Calculated properties

compound	symmetry	case	theory	remark	result
Ti2Rh2Co2ZnAl	P-4m2	-	WC	-	density of states within about 0.4 eV of the Fermi level 0.613 states/eV per atom
CrRu2MgZn	No. 59	(100) in-plane biaxial strain of +2.25%	r2SCAN+SOC	-	density of states within about 0.4 eV of the Fermi level 0.698 states/eV per atom
RhGe4	No. 152	-	DFT-PBEsol	doubtful: the average over energy may be far from the value at the Fermi level itself, and can even change the other way	density of states within about 0.4 eV of the Fermi level 0.277 states/eV per atom
NiPd3Au3Al	No. 15	-	DFT (r2SCAN)	doubtful	density of states within about 0.4 eV of the Fermi level 0.482 states/eV per atom
Zr2PtNiSi4	No. 36	(001) in-plane biaxial strain of +0.75%	DFT-PBEsol	-	density of states within about 0.4 eV of the Fermi level 0.490 states/eV per atom; energy relative to the unstrained cell 1.355 meV/atom; mean in-plane stress, positive in tension 1.787 GPa
La3Fe2N6	I4/mmm	on the lattice of La3V2N6	DFT-PBEsol	-	density of states within about 0.4 eV of the Fermi level 0.510 states/eV per atom; spin polarisation near the Fermi level -31.35 %; largest spin moment on one atom 1.904 μB
Mg4HfZrFe2Rh8	No. 139	-	DFT-PBEsol	doubtful: the average over energy may be far from the value at the Fermi level itself, and can even change the other way	density of states within about 0.4 eV of the Fermi level 0.376 states/eV per atom; spin polarisation near the Fermi level -7.00 %
HfNbS4	No. 164	uniaxial strain ∥ [1-100]: +2.4%, transverse dimensions constant	MS1	-	density of states within about 0.4 eV of the Fermi level 0.355 states/eV per atom
Ti3NbAl12	Im-3m	-	DFT-PBEsol	-	density of states within about 0.4 eV of the Fermi level 0.585 states/eV per atom
lutetium polonide (LuPo)	No. 166	-	optB86b-vdW+U+SOC	-	density of states within about 0.4 eV of the Fermi level 0.626 states/eV per atom
Ti3GaN2	No. 194	pressure: 10 GPa	HISS	-	density of states within about 0.4 eV of the Fermi level 0.357 states/eV per atom
Cr2TiNbN4	No. 8	-	vdW-DF-cx	-	density of states within about 0.4 eV of the Fermi level 0.414 states/eV per atom
GaAl6N4As3	No. 160	-	DFT-PBEsol	-	density of states within about 0.4 eV of the Fermi level 0.193 states/eV per atom
Ta2MnPd9	No. 139	uniaxial strain ∥ [100]: +2.4%, transverse dimensions constant	hybrid DFT (HSE06)	not the ground state	density of states within about 0.4 eV of the Fermi level 0.397 states/eV per atom; spin polarisation near the Fermi level 14.51 %; largest spin moment on one atom 4.588 μB; uniaxial stress, positive in tension 7.119 GPa
PdNi6Au3Sn2	No. 164	-	DFT-PBEsol	-	density of states within about 0.4 eV of the Fermi level 0.750 states/eV per atom
HfZr3Se6Te2	No. 156	pressure: 3 GPa	HSE06+D3(BJ)	-	density of states within about 0.4 eV of the Fermi level 0.134 states/eV per atom
TiMnCo4Pb2	No. 129	-	DFT (r2SCAN)	-	density of states within about 0.4 eV of the Fermi level 0.433 states/eV per atom; spin polarisation near the Fermi level 11.52 %; largest spin moment on one atom 3.609 μB
TlInCuCl2Br2	No. 107	-	DFT-PBEsol	-	density of states within about 0.4 eV of the Fermi level 0.426 states/eV per atom; energy relative to the Cmcm order -0.693 meV/atom
VMnFeMg	P4/nmm	-	r2SCAN-L	doubtful	density of states within about 0.4 eV of the Fermi level 0.858 states/eV per atom; spin polarisation near the Fermi level -25.08 %; largest spin moment on one atom 3.286 μB
Ti8C2N3	No. 12	(001) in-plane biaxial strain of +1.5%	DFT-PBEsol	-	density of states within about 0.4 eV of the Fermi level 0.514 states/eV per atom; energy relative to the unstrained cell 6.386 meV/atom; mean in-plane stress, positive in tension 5.761 GPa
Hf3C2Sb	No. 194	+1.5% (0001) biaxial strain, out-of-plane dimension fixed	AM05	-	density of states within about 0.4 eV of the Fermi level 0.352 states/eV per atom
InAu2Bi	No. 38	-	DFT-PBEsol	-	density of states within about 0.4 eV of the Fermi level 0.372 states/eV per atom; energy relative to the Pmmn order 15.75 meV/atom
Sc2Hf2Pd9Pt3	No. 12	-	DFT (r2SCAN)	-	density of states within about 0.4 eV of the Fermi level 0.463 states/eV per atom; energy relative to the I4/mmm order 0.232 meV/atom
NbMoSeTe3	P-6m2	-0.75% uniaxial strain along [1-100]	LAK	-	density of states within about 0.4 eV of the Fermi level 0.533 states/eV per atom